When WTeMoO9 in P3m1 is calculated with PBEsol (remark: doubtful: the cell and its end members may not have kept one structure), the mixing energy relative to W2MoO9 and Te2MoO9 in the P-3m1 structure is -25.47 meV per atom.